DFT results

Calculations on the reaction Si-O + HF → Si-F + H-O of one molecule with one Si-O bond in phosphosilicate glass with one P to eight Si (modelled as Si32P4O74) (at one 1.61 Å bond picked as typical, with the attacked Si bonded to 4 O, and the leaving O to 2 Si at an angle of 162° to the bond) with PBE0-D3(BJ) on r2SCAN+rVV10 geometries (remark: barely checked against measurements; the glass is a bond-switching model; probably about 0.2 eV too low, to judge by coupled cluster on molecules; a higher saddle may lie on the way) yield a transition-state energy (relative to the free gas and the empty glass) of 1.38 eV and an activation barrier (from the molecule's lowest state beside the bond) of 2.01 eV.
With r²SCAN, we obtain for In-doped wurtzite AlN with In on 8.33% of cation sites (+2% biaxially strained (0001) film, disorder represented by a single Al$_{44}$In$_{4}$N$_{48}$ SQS, concerted polarization flip through the flat-layered hexagonal structure) (remark: not checked against measurements) a switching barrier of 332.9 meV per formula unit, an energy of the reversed state relative to the start, with the dopants left in place of 0.1 meV per formula unit and a spontaneous polarization (half the charge switched along c) of 123.3 μC/cm².
With HSE06 on r2SCAN+rVV10 geometries, we obtain for an M-phase (P21/c) ZrO$_{2}$ (100) film with 6 layers of metal ions and vacuum on both sides (1 O removed per 28 Å² of each surface, with 2 Cl added in place of each) (remark: not checked against measurements; the k-mesh can miss a band edge) an electron affinity (from the bulk band edge, mean of both faces) of 4.44 eV.
Calculations on a surface Mg atom (bonded to 5 O, and to N of the adsorbate; level with the adsorbate-free surface's top heavy atom) beside intact adsorbed aniline on clean MgO(100) (adsorption density 0.71 nm⁻²) with PBEsol ΔSCF on r2SCAN+rVV10 geometries yield a core-level Mg 2p3/2 binding-energy shift (relative to the substrate's own line) of 0.41 eV.
Calculations on the gas-phase dissociation HfEt(NMe2)3⁺ (rearranged) → HfEt(NMe2)2 + NMe2⁺ with ωB97M-V//ωB97X-D3(BJ) (remark: not checked against measurements; a ground state's spin is unsure; the ion is taken intact, though it has a lower isomer) yield a dissociation energy at 0 K of 5.94 eV.
Calculations on an M-phase (P21/c) HfO$_{2}$ (011) film with 10 layers of metal ions and vacuum on both sides (adsorbate-free) with one-shot HSE06 on r2SCAN+rVV10 orbitals and geometries (remark: not checked against measurements; the k-mesh can miss a band edge) yield an electron affinity (from the bulk band edge, mean of both faces) of 1.35 eV.
Calculations on a free-standing (11-20) film of 10 cation layers cut from wurtzite (P63mc) ZnO (in-plane lattice relaxed, with areas as cut, bare) with r2SCAN+rVV10 (remark: not checked against measurements) yield a surface energy (mean of both faces) of 1.35 J/m2, an energy relative to the bulk wurtzite (P63mc) phase of 244.6 meV per cation and a magnitude of the difference between its faces' vacuum levels of 0.00 eV.
Calculations on an O atom (bonded to 1 In, 2 Ga and 1 Zn; 2.82 Å from the defect) at interstitial H (charge +1; as a hydroxyl; nearest metals Ga at 2.5 Å, Ga at 2.6 Å, Zn at 2.6 Å, In at 2.7 Å and Ga at 2.9 Å) in amorphous InGaZnO4 of low density (5.24 g/cm³) with HSE06 on r2SCAN geometries (remark: such values missed their lab check; a learned potential made the glass) yield a quadrupole coupling C_Q of ¹⁷O of -2.70 MHz.
Calculations on interstitial molybdenum (Mo$_\text{i}$) in hexagonal La$_{2}$O$_{3}$ in P$\bar{3}$m1 with r2SCAN with HSE06 band edges (remark: a lower state may be missing; a charge may not be stable; such peaks were too low in GaN) yield an emission peak if radiative (hole capture at charge +1) of 1.98 eV.
Calculations on aluminum-site iron (FeAl) in alpha-Al$_{2}$O$_{3}$ in R$\bar{3}$c (net magnetization 4 μB (q = +1), 5 μB (q = 0), metastable geometry for q = +1) with HSE06 (remark: such values missed their lab check) yield an emission width at 0 K (electron capture at charge +1) of 0.79 eV.
With PBE0-D3(BJ)//ωB97X-D3(BJ), we obtain for the gas-phase dissociative ionization e⁻ + GeF(NH2) → GeF + NH2⁺ + 2 e⁻ (remark: not checked against measurements) a thermochemical threshold energy at 0 K of 14.88 eV.
With PBEsol, we obtain for polar orthorhombic ZrO$_{2}$ (space group Pca2_1) with 12.5% of the cations replaced by Sc and 12.5% by Ta (cell relaxed to zero stress, single Zr$_{24}$Sc$_{4}$Ta$_{4}$O$_{64}$ SQS, all units switched together through Pbcm, oxygen penetrating the cation planes) (remark: not checked against measurements) a switching barrier of 129.7 meV per formula unit, an energy of the reversed state relative to the start, with the dopants left in place of 0.5 meV per formula unit and a spontaneous polarization (half the charge switched along c) of 67.0 μC/cm².
With rev-vdW-DF2//r2SCAN+rVV10, we obtain for the etch step (*Si)SiH(OH)2 + HF(g) → *SiH + SiHF(OH)2(g) (HF breaking the last Si-Si back bond) on Si(111) surface with each topmost Si atom bonded to one H atom (1.15 nm² surface cell) (remark: r2SCAN+rVV10 missed its lab check on barriers) an activation barrier (from the adsorbed state) of 1.45 eV, a transition-state energy (relative to the separated reactants) of 1.00 eV and a reverse barrier (from the adsorbed products) of 2.44 eV.
Calculations on the gas-phase EI fragmentation pathway MoOClI + e⁻ → MoOI + Cl⁺ + 2e⁻ with r2SCAN-D4//ωB97X-D3(BJ) (remark: not checked against measurements) yield a thermochemical threshold energy at 0 K of 17.52 eV.
Calculations on the ($\bar{1}$ $\bar{1}$ 0)//(1 4 $\bar{3}$) asymmetric boundary (93°) in FeB-structured TiSi with LAK + Landauer transport (remark: the same calculation in r2SCAN missed its lab check on pure metals' clean boundaries; a lower structure may exist; may not be converged) yield a specific resistance of 5.78 fΩ m², a mean electron reflection probability (incident from the (-1 -1 0) grain) of 58.0 %, a mean electron reflection probability (incident from the (1 4 -3) grain) of 58.6 % and a Landauer conductance per area of 0.1009 ×10¹⁵ S/m².
With transition-state theory on optB88-vdW//r2SCAN+rVV10, we obtain for the reaction phenol → OPh* + H* (by O-H scission, with the H going to the surface's N) on clean TiN(100) (cell footprint 1.16 nm², gas pressure set to 10 Pa) (remark: r2SCAN+rVV10 missed its lab check on sticking probabilities) a Arrhenius activation energy of the reaction from the adsorbed state (250 °C) of 0.07 eV, a log10 of the rate constant of the reaction from the adsorbed state in s⁻¹ (250 °C) of 11.9, a log10 of the reverse rate constant in s⁻¹ (250 °C) of 9.9 and a log10 of the forward rate per site in s⁻¹, ignoring the reverse reaction (250 °C) of 4.4.
With rev-vdW-DF2, we obtain for diffusion of the Si self-interstitial along the coincidence interface of Pnma NiSi(010) with two sheets of graphene (4:21 coincidence cell, 12.6° rotation, graphene strained 2.4% and 1%) (remark: the same calculation in r2SCAN missed its lab check; an idealized interface; the defect's lowest form includes an antisite, and might come apart) a migration barrier in the easiest direction minus the bulk's of -0.62 eV and a migration barrier in the easiest direction minus the bulk's, plus the segregation energy of -3.35 eV.
Calculations on the reaction NH2NH* → NHNH* + H* on Hf/N-terminated HfN(100) with rev-vdW-DF2 (remark: the program warned about an electronic state) yield a N-H distance in the transition state (breaking bond) of 1.54 Å, a magnitude of the transition state's imaginary frequency (rigid slab) of 1299 cm-1, a net Bader charge on the adsorbate in the transition state of -0.99 e and a zero-point correction to the forward barrier of -0.19 eV.
With r²SCAN, we obtain for Ti on Si's site next to interstitial H in beta-Si3N4 in P63/m (charge -1, Cs symmetry, local vibrational mode: the 8th highest of 8, mostly of atoms other than the defect's H, in a phonon gap) (remark: its lab check passed, but had no case like this; may lie within the host's longitudinal optical band) a harmonic wavenumber of 762 cm-1.
With RPBE//r2SCAN+rVV10, we obtain for the removal of one surface atom as AlF3(g) on initially bare AlN(10-10), after replacing 2.2 N per nm² by 3 F each (0.93 nm² cell) (remark: not checked against measurements; an upper bound) a removal energy (at the easiest site found, with any ligands taken from the surface) of 6.21 eV.
With LAK on r2SCAN geometries, we obtain for an O atom (bonded to 2 In and 2 Zn; 3.06 Å from the defect) at an O vacancy (charge 0; the missing O was bonded to 2 In and 1 Zn; nearest metals Zn at 1.7 Å, In at 1.7 Å, In at 2.1 Å, In at 3.2 Å and In at 3.4 Å) in amorphous In-Zn mixed oxide with a molar In-to-Zn ratio of 1:1 (remark: such values missed their lab check; a learned potential made the glass) a quadrupole coupling C_Q of ¹⁷O of -1.42 MHz.
Calculations on the Ni + Te system (two neutral atoms in free space) (lowest potential curve found, separated-atom asymptote set to zero) with scalar-relativistic Hartree-Fock (remark: not checked against measurements) yield an interaction energy (0.7 Å apart) of 677.8 eV, an interaction energy (0.8 Å apart) of 418.3 eV, an interaction energy (0.9 Å apart) of 264.1 eV, an interaction energy (1 Å apart) of 164.0 eV, an interaction energy (1.1 Å apart) of 102.6 eV and an interaction energy (1.2 Å apart) of 66.17 eV.
With ωB97M-V/C-PCM//B3LYP-D4, we obtain for the aqueous cleavage of the Hf-O bond of Hf(OH)3-OHf(OH)3 (a cluster model of HfO2) by acid hydrolysis with H3O⁺ (1 further explicit water, etchant at 1 mol/L, hydrolysis) (remark: this method missed its lab check; the metal has fewer neighbors than in many solids, so may react far more easily than its film; the metal may hold too few waters; with so few waters the separated reactants lie too high, so the etchant seems too reactive; ωB97M-V's barriers on metals are below measured ones; forms with a further bridge, which can be much lower, were left out) a Gibbs energy barrier at 25 °C (largest rise from the reactants or any minimum reached first) of 81.5 kJ/mol and a log10 of the Eyring rate per bond in s⁻¹ (25 °C, 1 mol/L of etchant) of -1.5.
With ωB97M-V//ωB97X-D3(BJ), we obtain for gaseous BiMe3 (name: trimethylbismuth) a change in the cation's energy on relaxing from the neutral's geometry of -0.47 eV.